## ordered Hf₁.₅Zr₁.₅O [P1]
PBEsol results
V/N: 17 Å3/atom